Y6P3Te2S [C2/m, No. 12] by r2SCAN -> mean separation ⟨d⟩ between tellurium and its 6 closest neighbors 3.083 Å, mean separation ⟨d⟩ between sulfur and its 6 closest neighbors 2.956 Å
Sr2Ca4TeSe5 [C2/m] by HSE06 -> mean separation ⟨d⟩ between tellurium and its 6 closest neighbors 3.120 Å, mean separation ⟨d⟩ between selenium and its 6 closest neighbors 3.054 Å
Ca6Se3TeS2 [C2/m] by r2SCAN -> mean separation ⟨d⟩ between tellurium and its 6 closest neighbors 3.068 Å, mean separation ⟨d⟩ between sulfur and its 6 closest neighbors 2.913 Å